Computed values

WTiO4 in No. 119; PET-MAD-S 1.6 (machine-learned potential); volume per atom 11 Å^3/atom
CaH2O2, atomically thin sheet, on the lattice of CdH2O2; MS2; harmonic mean of the directional hole effective masses 1.315 mₑ